First-principles data

MnZn8 (#139)
functional: r²SCAN, for the best-conducting or the mean polarisation
lowest plasmon energy ħω_p (highest-conductivity or averaged polarization): 12.79 eV